Compound & Space group & System & Theory & Remark & Result \\
\hline
ordered In$_{0.75}$Ga$_{0.25}$N & C2/m & -1.6% biaxial strain in the (001) plane & DFT (PBEsol) & doubtful & m$_e$* 0.10 m0 \\
trigonal Bi$_{3}$AlIn$_{2}$ & P3m1 & - & DFT-LDA & - & min. optical phonon freq. at Γ (imag. as negative) 23.58 1/cm \\
Mn$_5$Ge$_2$Si & Pbam & - & DFT (PBE) & - & net spin moment 1.24 μB per atom \\
Cr$_2$HF & P$\bar{4}$m2 & at 3 GPa & DFT (PBE) & not the ground state & density of states N(E) averaged over approximately E$_F$ ± 0.2 eV 1.095 states/eV per atom; average electron speed at the Fermi level 1.692 10⁵ m/s; spin polarization near E$_F$ 65.43 %; largest local spin magnetic moment μ$_{spin}$ 1.841 Bohr magnetons \\
zinc-blende CdSe & F-43m & +3% uniaxial strain along [001] & bond-order (force field) & - & energy difference ΔE with respect to the unstrained lattice 3.254 meV/atom; uniaxial stress σ (positive in tension) 1.299 GPa \\
Al$_6$Se$_7$ & P2$_1$/m & - & PET-MAD-S 1.6 (machine-learned potential) & - & heat of formation -0.74 eV/atom \\
InBN$_2$ & P3m1 & - & r2SCAN meta-GGA & - & m$_e$* 0.20 m0 \\
Li$_8$MgCo$_4$Hg$_3$ & P$\bar{4}$2m & - & DFT (PBE) & - & heat of formation 0.10 eV/atom \\
LaBiAl2O6 & P-3m1 & on the lattice of LaYAl2O6 & revPBE & - & calculated band gap 2.36 eV \\
hexagonal zinc monoselenide & - & +3% biaxial strain in the (0001) plane & vdW-DF-cx & - & min. optical phonon freq. at Γ (imag. as negative) 60.40 1/cm \\
FeCo$_3$Ni$_2$ & P3m1 & - & DFT (PBEsol) & - & density 9.267 g cm⁻³; average distance from each atom to its closest neighbor 2.438 Å; a 2.454 Å; c lattice constant 24.05 Å; average Ni-site bond length (12 nearest neighbors) 2.458 Å \\
Pd & Fm-3m & - & r2SCAN meta-GGA & - & density of states N(E) averaged over approximately E$_F$ ± 0.2 eV 2.026 states/eV per atom; average electron speed at the Fermi level 2.970 10⁵ m/s \\
AlB$_2$N$_2$P & P3m1 & - & r2SCAN meta-GGA & - & m$_e$* 0.40 m0 \\
ScInO$_2$Se & P2/m & - & DFT-LDA & - & atomic volume 16.0 Å³/atom \\
PdFePt$_3$Ni$_3$ & P$\bar{4}$m2 & - & PET-OMat-S (machine-learned potential) & - & atomic volume 13.4 Å³/atom \\
MoSiC$_2$ & R3m & - & PET-MAD-S 1.6 (machine-learned potential) & - & min. optical phonon freq. at Γ (imag. as negative) 178.3 1/cm \\
WRuAgAl & F-43m & - & r2SCAN+rVV10 & doubtful & density of states N(E) averaged over approximately E$_F$ ± 0.2 eV 0.288 states/eV per atom \\
Al$_2$NP & R3m & +1% uniaxial strain along [1-100], other dimensions held & HSE06 hybrid DFT & - & calculated min. direct gap 0.278 eV \\
Sc$_3$CoC$_4$ & Immm & +4.5% biaxial strain in the (001) plane, other dimensions held & DFT (PBEsol) & - & density of states N(E) averaged over approximately E$_F$ ± 0.2 eV 0.451 states/eV per atom; energy difference ΔE with respect to the unstrained lattice 58.25 meV/atom; average of the two in-plane principal stresses (tension taken as positive) 17.38 GPa \\
Hf$_2$ZrC$_3$ & P2$_1$/m & - & revTPSS & doubtful: it includes the strain energy of another functional's geometry & heat of formation -1.10 eV/atom \\
Ti4Si3Ge & P2/m & +1% biaxial strain in the (001) plane & r2SCAN meta-GGA & - & density of states N(E) averaged over approximately E$_F$ ± 0.2 eV 0.501 states/eV per atom \\
InGa$_3$P$_3$As & Cm & -2% biaxial strain in the (001) plane & DFT (PBEsol) & - & atomic volume 21.4 Å³/atom \\
Pr2CdTiO6 & Fm-3m & on the lattice of Pr2CoTiO6 & r2SCAN meta-GGA & - & net spin moment 0.40 μB per atom \\
SbAlPAs & R3m & - & DFT-LDA & - & density of states N(E) averaged over approximately E$_F$ ± 0.2 eV 0.139 states/eV per atom \\